{"compound": "AlBi2Se2BrCl4", "space_group": "No. 2", "system": "(010) surface plane, outermost layer Cl, subsurface a half layer of Br and Bi, from the bulk band edges", "method": "HSE06 hybrid DFT", "conduction band minimum below the vacuum level [eV]": 5.08}
{"compound": "double perovskite MoNiSr2O6", "space_group": "No. 87", "system": "(100) surface plane, outermost layer O, subsurface O, from the bulk band edges", "method": "HSE06 hybrid DFT", "conduction band minimum below the vacuum level [eV]": 3.51}
{"compound": "Sr(VO)2(AsO4)2", "space_group": "P212121", "system": "(011) surface, ending in OAs (out of OAs2) over 2 O (out of O5As) and OAs, from the bulk band edges", "method": "HSE06 hybrid DFT", "conduction band minimum below the vacuum level [eV]": 4.82}
{"compound": "C2H4LiO5P", "space_group": "No. 14", "system": "(010) surface plane, outermost layer H, subsurface Li, from the bulk band edges", "method": "r²SCAN+rVV10", "conduction band minimum below the vacuum level [eV]": 1.48}